HSE06 run on cubic STO [Pm-3m], nickel interstitial (Ni_i) (remark: a lower state may be missing; this method missed its lab check on levels) finished: photoluminescence linewidth at room temperature for recombination of a valence-band hole with the defect in charge state +1 = 0.79 eV
DD-RSH-CAM run on 2H-molybdenum diselenide, substitutional rhenium on the molybdenum site (Re_Mo) finished: photoluminescence linewidth at room temperature for recombination of a valence-band hole with the defect in charge state 0 = 0.24 eV
HSE06 run on ordered Ga0.125Al0.875N [Cm], substitutional cadmium on the gallium site (Cd_Ga), ordered alloy (remark: a lower state may be missing; not checked against measurements) finished: full width at half maximum of the emission band at room temperature for electron capture at charge 0 = 0.51 eV
HSE06 run on tetragonal BTO, substitutional indium on the barium site (In_Ba) (remark: the perfect host is probably unstable at 0 K; this method missed its lab check on levels) finished: photoluminescence linewidth at room temperature for recombination of a valence-band hole with the defect in charge state 0 = 0.61 eV
HSE06 run on polar orthorhombic hafnia [Pca2_1], substitutional ruthenium on the hafnium site (Ru_Hf) finished: full width at half maximum of the emission band at room temperature for electron capture at charge 0 = 0.67 eV
DD-RSH-CAM run on wurtzite zinc oxide, substitutional lead on the zinc site (Pb_Zn) finished: photoluminescence linewidth at room temperature for recombination of a valence-band hole with the defect in charge state +1 = 0.64 eV
HSE06 run on 4H-silicon carbide [P6_3mc], substitutional rhenium on the carbon site (Re_C), Wyckoff 2a site, 4-fold coordinated by Si, mean neighbour distance 1.89 Å finished: photoluminescence linewidth at room temperature for recombination of a valence-band hole with the defect in charge state 0 = 0.42 eV
HSE06 run on anatase TiO2 [I41/amd], vanadium (V, which isn't a vacancy) on Ti's site (remark: this method missed its lab check on levels) finished: photoluminescence linewidth at room temperature for recombination of a valence-band hole with the defect in charge state 0 = 0.69 eV